DFT results

When MoCl6 in P-31m, no. 162 is calculated with HSE06+D3, the theoretical E_g (direct) is 2.104 eV. We ran DSH on rhombohedral NbKO3 in R3m, no. 160 and found that its theoretical E_g (direct) is 5.663 eV.